First-principles data

Crystal, Symmetry, Case, Method, Remark, Result
Bi1 Ca4 F4 Sb3 Se8, "I4mm, tetragonal", -, r2SCAN+D3(BJ), -, E_form -1.89 eV/atom
BaScIrO6, P312, "(11-20) surface, 5.3 Å film", HSE06, -, calculated E_gap 2.14 eV
Ge8 Si7 Sn1, "P3m1, trigonal", -, GFN1-xTB (tight binding), -, Voigt–Reuss–Hill shear modulus 35.22 GPa; E_VRH 91.34 GPa; c11 128.0 GPa; c12 53.69 GPa; c13 41.10 GPa
Bi1 Zr8, "I4/mmm, tetragonal", -, AM05, -, N(E) within ~0.4 eV of EF 1.198 states/eV per atom
Ga1 Ir1 Mg1 Ti1, "F-43m, cubic", -, PBEsol, -, bulk modulus 161 GPa
As4 Ga2 In3 Sb1, "R3m, rhombohedral", "(11-20) surface plane, 4.2 Å thick film", r²SCAN, -, electron affinity (EA) 3.63 eV
Gd1 O4 Ru1, "P21/c, monoclinic", -, PBEsol, not the ground state, N(E) within ~0.4 eV of EF 0.603 states/eV per atom; spin polarization near the Fermi level 0.93 %; maximum site-projected spin moment 6.828 μ_B
Sc2Au3Ag, -, "(110) film, about 12 Å thick", HSE06, -, N(E) within ~0.2 eV of EF 0.449 states/eV per atom
Bi1 Ga1 O3, "P21/c, monoclinic", "(001) surface plane, 7.5 Å thick film", r2SCAN+rVV10, -, electron affinity (EA) 2.52 eV
Ge5 Si4 Sn3, "Pm, monoclinic", -, HSE06, -, bulk modulus 70 GPa
Pd1 Ta1 Zn2, "P4/mmm, tetragonal", "neutral Zn_Ta, 32-site supercell", r2SCAN+SOC, -, N(E) within ~0.4 eV of EF 0.445 states/eV per atom
Al1 In6 Mg5, "Immm, orthorhombic", "(001) surface plane, 6.8 Å thick film", PBEsol, -, surface energy σ 0.68 J/m^2
Au1 Ni1 Sb1, "F-43m, cubic", "(110) surface plane, 6.4 Å thick film", HSE06, doubtful, N(E) within ~0.2 eV of EF 0.425 states/eV per atom
Pt3 Sc2 Ti3 Y1, "Amm2, orthorhombic", -, HSE06, doubtful: it includes the strain energy of another functional's geometry, mixing energy relative to ScTiPt and YTiPt in the P-62m structure 5.074 meV atom⁻¹
Cd2 O1 S1, "I-42d, tetragonal", "(110) surface plane, 5.8 Å thick film", vdW-DF3-opt1, doubtful: it includes the strain energy of another functional's geometry, surface energy σ 0.67 J/m^2
SnGeSi5C, I-4, -, PBEsol, doubtful, hole effective mass mh* harmonically averaged over directions 0.283 mₑ
Cs1 Hg1 Na1 Te2, "C2/m, monoclinic", "As_Te, site fraction 1/12", BLYP, doubtful, calculated max. energy gap near EF 1.041 eV
Na2 O4 P1 Tl1, "I-42m, tetragonal", -, HISS+SOC, -, calculated E_gap 5.01 eV
V2SnO6, P-31m, "neutral Sn interstitial, 27-atom cell", r2SCAN+rVV10, -, N(E) within ~0.4 eV of EF 0.261 states/eV per atom; spin polarization near the Fermi level 88.93 %; total magnetic moment per cell 10 μ_B; maximum site-projected spin moment 1.512 μ_B
In2AlN2As, Imm2, "(100) surface, 7.3 Å film", r²SCAN, -, surface energy σ 0.97 J/m^2
Ir8 O15 Si1, "R3, rhombohedral", dopants on nearby sites, PBEsol, doubtful, pair interaction energy (negative = attractive) 1.777 eV
Mg1 O6 Si1 Y2, "R-3, rhombohedral", "neutral Mg_Y, 40-atom supercell, referenced to the pure elements", MACE-MPA-0 (machine-learned potential), -, defect formation enthalpy ΔHf 2.79 eV
Co3 Fe1 Ga2, "P4/mmm, tetragonal", -, PET-OMat-S (machine-learned potential), -, Voigt–Reuss–Hill shear modulus 71.50 GPa; E_VRH 188.7 GPa; c11 229.3 GPa; c12 147.7 GPa; c13 148.8 GPa; c33 216.9 GPa
Al4 As1 N2 P1, "P3m1, trigonal", "(11-20) surface plane, 8.8 Å thick film", PBEsol, -, surface energy σ 0.28 J/m^2
Co3Al3Si, R-3m, "Bi substituting for Si, 1 in 4", r²SCAN, doubtful, substitutional energy 2.89 eV
Ca1 Cu1 Mg1, "P4/nmm, tetragonal", "Au_Cu, with 25% gold", PBEsol, -, N(E) within ~0.4 eV of EF 0.560 states/eV per atom
C1 N2 Nb1 Ti2, "I4mm, tetragonal", "(110) surface plane, 10.7 Å thick film", r²SCAN, -, mean nearest-neighbor separation 2.082 angstrom; film thickness t from the outermost nuclear positions 8.878 angstrom; minimum nearest-neighbour distance 2.001 angstrom
Ge1 Hg1 K2 Se4, "I-42m, tetragonal", "(100) surface plane, 15.9 Å thick film", HISS, doubtful: it includes the strain energy of another functional's geometry, surface energy σ 0.19 J/m^2
C1 Hf1 In1 Nb1, "P-3m1, trigonal", -, SevenNet-0 (machine-learned potential), -, E_form -0.60 eV/atom
Al1 Cu4 In1 Sc6, "I4/mmm, tetragonal", -, PET-OMat-S (machine-learned potential), -, bulk modulus 80 GPa
Ni3 Ta1, "Pm-3n, cubic", "neutral Ta_Ni, 32-site supercell", PBEsol, -, N(E) within ~0.4 eV of EF 0.697 states/eV per atom
A15 Ti3Pt, -, -, BEEF-vdW, -, N(E) within ~0.4 eV of EF 1.285 states/eV per atom